Computed values

* orthorhombic CuAsSe$_{2}$ in Pna2$_{1}$, no. 33, (100) surface plane, 7.6 Å thick: DFT-LDA (remark: doubtful: it includes the strain energy of another functional's geometry) surface energy γ 0.31 J m⁻²
* tetragonal TiCoNiCu in P4mm, no. 99, (110) surface plane, 6.3 Å thick: PBEsol+SOC surface energy γ 2.18 J m⁻²